{"compound": "low-density amorphous structure of InGaZnO4 at 5.24 grams per cubic centimetre", "system": "O atom (bonded to 1 Ga and 2 Zn; 3.07 Å from the defect) at an O vacancy (charge +2; the missing O was bonded to 2 Ga and 1 Zn; nearest metals Zn at 2.8 Å, Ga at 3.0 Å, Ga at 3.1 Å, Ga at 3.1 Å and Zn at 3.1 Å)", "method": "r²SCAN", "remark": "not checked against measurements; a learned potential made the glass; includes a lasting rearrangement of the glass; without the cell's charged background, about 0.2 eV higher per unit of positive charge; with the core hole its sign may differ", "initial-state O 1s binding-energy shift (relative to its element's mean in the defect-free film) [eV]": 0.07, "initial-state O 1s binding-energy shift (relative to the same atom without the defect) [eV]": 0.03}